Computed values

Formula & Space group & Functional & Result \\
\hline
Ga2BP3 & Cmc21 & PET-MAD-S 1.6 (machine-learned potential) & formation energy from the elements -0.4 eV/atom \\
Mg-Pd-Au-Al compound Mg4Pd3AuAl2 & C2 & MACE-MPA-0 (machine-learned potential) & Voigt–Reuss–Hill shear modulus 29.94 GPa; E_Hill 79.88 GPa; ω_max(Γ) of the simulation cell 347.5 cm^-1; mixing enthalpy with respect to Immm Mg2Pd2Al and Immm Mg2Au2Al -10.03 meV per atom; Hill-averaged Poisson ratio 0.334; longitudinal sound velocity v_l (polycrystalline) 4.426 km/s \\